Q: What does DFT (r2SCAN) give for the screw-oriented perfect dislocation in gallium arsenide (GaAs) in #216 (Burgers vector 1/2⟨110⟩, line along ⟨110⟩, core structure: shuffle set, in the middle of a six-membered ring, dipole array with cores 20 Å apart) (remark: this method missed its lab check; the lowest core is split in two, so its energy depends on the cell)?
A: The E$_{core}$ − E$_{core}$(lowest structure in r2SCAN) is 0.074 eV/Å.